Simulation summary

compound	space group	theory	result
PtPdF6	R-3	r2SCAN	average on-site force constant of Pd 213 N/m; average on-site force constant of Pt 810 N/m; average on-site force constant of F 156 N/m
Pr2O2Te	I4/mmm	r2SCAN	average on-site force constant of Pr 192 N/m; average on-site force constant of O 159 N/m; average on-site force constant of Te 55 N/m
In2Sr3Ge3O12	Ia-3d	r2SCAN	average on-site force constant of Sr 142 N/m; average on-site force constant of In 262 N/m; average on-site force constant of Ge 542 N/m; average on-site force constant of O 221 N/m
RuSr3NaO6	R-3c	r2SCAN	average on-site force constant of Na 81 N/m; average on-site force constant of Sr 122 N/m; average on-site force constant of Ru 553 N/m; average on-site force constant of O 158 N/m
CaNa2P4O12	P4/nbm	r2SCAN	average on-site force constant of Na 61 N/m; average on-site force constant of Ca 109 N/m; average on-site force constant of P 1027 N/m; average on-site force constant of O 384 N/m
RbMg(CO3)F	P-62m	r2SCAN	average on-site force constant of Rb 41 N/m; average on-site force constant of Mg 181 N/m; average on-site force constant of C 922 N/m; average on-site force constant of O 405 N/m; average on-site force constant of F 100 N/m
BaMn2O4(O2)2	Fddd	r2SCAN	average on-site force constant of Ba 73 N/m; average on-site force constant of Mn 430 N/m; average on-site force constant of O 260 N/m
CaNb2O4	Pbcm	r2SCAN	average on-site force constant of Ca 136 N/m; average on-site force constant of Nb 533 N/m; average on-site force constant of O 215 N/m